Calculated properties

With DD-PBE0 on HSE06 geometries, we obtain for a Mg_In-Mo_In pair in bixbyite In2O3 in Ia-3 (charge +1, spin 1/2, on the In site with 6 O at a mean 2.18 Å and the In site with 6 O at a mean 2.19 Å, about C1 symmetry, nucleus: In with 6 O at 2.12 to 2.27 Å, 3.4 Å from the atom with the most spin) a quadrupole coupling eQVzz/h of ¹¹⁵In of 123 MHz and a net spin on the atom (in its Voronoi cell) of 0.010 electrons.